Simulation summary

pyrite-type iridium oxide (110), slab thickness = 5.2 Å | DFT (PBEsol) (remark: doubtful: the cells may differ in a second way, such as a distortion that only some of them made, so their differences needn't come from the stated change) | density of states within about 0.2 eV of the Fermi level: 0.418 states/eV per atom
Ni3S2, (10-11) film, about 12 Å thick, with Ga for the outermost Ni | r²SCAN+rVV10 | density of states within about 0.2 eV of the Fermi level: 0.451 states/eV per atom
dititanium nitride (space group I4_1/amd, tetragonal) | DFT-LDA | density of states within about 0.2 eV of the Fermi level: 0.406 states/eV per atom
WGeSi (space group I4mm), (110) surface, 9.2 Å film | DFT (PBE) | density of states within about 0.2 eV of the Fermi level: 0.618 states/eV per atom
1T-CrTe2 (space group P-3m1), sheet, 1 layer | rev-vdW-DF2 | density of states within about 0.2 eV of the Fermi level: 0.636 states/eV per atom | spin polarisation near the Fermi level: 69.24 % | largest spin moment on one atom: 2.643 μB
NiCu (100) (space group C2/m, monoclinic), slab thickness = 12.1 Å | revPBE | density of states within about 0.2 eV of the Fermi level: 1.111 states/eV per atom | spin polarisation near the Fermi level: -51.50 % | largest spin moment on one atom: 0.341 μB
CdI2-type ferrous chloride, isolated sheet, 2-layer stack | PW91 | density of states within about 0.2 eV of the Fermi level: 0.761 states/eV per atom | spin polarisation near the Fermi level: -100 % | largest spin moment on one atom: 3.530 μB
TaNbTc2 (space group Fm-3m, cubic) | DFT (r2SCAN) (remark: doubtful) | density of states within about 0.2 eV of the Fermi level: 0.287 states/eV per atom